DFT results

compound, symmetry, method, highest magnetic moment on any atom [μB], net magnetization [T], absolute value of the spin polarization at EF [%], energetic preference for ferromagnetism over the lowest-lying alternative ordering [meV per magnetic atom]
tetragonal Mn₂NaAsO, P4mm, r2SCAN, 3.70, 0.00, 0.0, -403.4